First-principles data

Compound  Space group  expt.  Theory  Result
NiFeVO4  P4122  NiFeVO4 (spinel, Fd-3m): saturation moment per atom 0.1 μB (0 K)  r2SCAN+U  magnetization M 0.14 μB/atom
ScTi4C4N  I4/mmm  -  r2SCAN meta-GGA  V/N 10.4 A^3/atom
trigonal Mg₂ZnP₂  P3̄m1, No. 164  -  r2SCAN meta-GGA  volumetric mass density 3.20 g cm⁻³; decomposition energy (negative if stable) 17 meV per atom; crystal binding energy relative to isolated atoms 2.97 eV atom⁻¹
hexagonal CaAgBi  P6₃mc, No. 186  -  r2SCAN+rVV10  volumetric mass density 7.57 g cm⁻³; decomposition energy (negative if stable) -25 meV per atom; crystal binding energy relative to isolated atoms 3.29 eV atom⁻¹
tetragonal HgAu₂Se₂  P4₁2₁2, No. 92  -  r2SCAN+rVV10  V/N 25.6 A^3/atom
Fe7O9F3  R3  -  r2SCAN+U  site magnetic moment (max.) 4.00 μ_B; μ_0M 0.29 T; energy gain of the FM state over the most stable alternative spin configuration -231 meV per magnetic atom
triclinic MnFeRe₂O₈  P1̄, No. 2  -  r2SCAN+U  formation energy -1.83 eV atom⁻¹
Heusler ErPd₂Pb  -  -  r2SCAN meta-GGA  gravimetric O₂ uptake in the first step 1.7 %
tetragonal W₂Pt₄Sb  P4/mmm, No. 123  -  r2SCAN meta-GGA  V/N 17.3 A^3/atom
orthorhombic GdNiPb  Pnma, No. 62  -  r2SCAN meta-GGA  formation energy -0.46 eV atom⁻¹
TlSbTe2  P-1  TlSbTe2 (R-3m): density 7.34 g/cm³ (X-ray density)  r2SCAN+rVV10  volumetric mass density 7.14 g cm⁻³
tetragonal VReTcP  I4̄, No. 82  -  r2SCAN meta-GGA  magnetization M 0.00 μB/atom
KVF3  P63/mmc  -  r2SCAN+U  formation energy -3.02 eV atom⁻¹
gamma-ZrH  P42/mmc  -  r2SCAN meta-GGA  volumetric mass density 5.84 g cm⁻³; decomposition energy (negative if stable) -13 meV per atom; electronic density of states at the Fermi level N(E_F) 0.44 per eV per atom
orthorhombic Cs₂Hg₂CdTe₄  Ibam, No. 72  -  r2SCAN+rVV10  magnetization M 0.00 μB/atom
rhombohedral CuMn₂SbO₆  R3, No. 146  -  r2SCAN meta-GGA  formation energy -1.59 eV atom⁻¹